hydroxylated monoclinic HfO2(-111), with 2.3 terminal OH, 2.3 bridging OH and 2.3 H2O per nm², Ru atom (bonded to 4 O, and to 2 O of the surface) of intact adsorbed RuO4, coverage 0.76 per nm²
functional: r2SCAN+rVV10
remark: a bond of the surface opens
minimum Ru–O bond length: 1.69 Å
largest bond length d(Ru–O): 1.81 Å
d_min(Ru_ads–O_surf): 2.19 Å
max. Ru-O bond length (adsorbate-substrate): 2.28 Å
vertical position with respect to the top non-H surface atom prior to adsorption: 0.7 Å